Q: What does PET-OMat-S (machine-learned potential) give for KMgAgTe2 (I-4m2)?
A: The formation enthalpy is -0.77 eV/atom.

Q: What does PET-OMAD-S (machine-learned potential) give for ordered Sn2.5Ge0.5C2 (Cm, monoclinic)?
A: The formation enthalpy is 0.71 eV/atom.

Q: What does rVV10 give for MoSn2S3Te3 (P3m1, trigonal)?
A: The formation enthalpy is -0.21 eV/atom.

Task: estimate the DFT (r2SCAN) result for CoWGe (P6_3mc, hexagonal).
Answer: formation enthalpy 0.16 eV/atom

Q: What does MACE-MPA-0 (machine-learned potential) give for Sn2Ca3O7 (Cmmm, orthorhombic)?
A: The formation enthalpy is -2.22 eV/atom.

Q: What does DFT (r2SCAN) give for In3Ti (I4/mmm, tetragonal)?
A: The formation enthalpy is -0.13 eV/atom.

Q: What does DFT-PBEsol give for Pb3Hg5S6Se2 (P3m1)?
A: The formation enthalpy is -0.23 eV/atom.

Task: estimate the AM05 result for ZnAuZr2 (P4/mmm, tetragonal).
Answer: formation enthalpy -0.38 eV/atom